First-principles data

Q: What does LDA (VWN) give for MoPt7 [I4/mmm]?
A: The density of states within about 0.4 eV of the Fermi level is 1.138 states/eV per atom.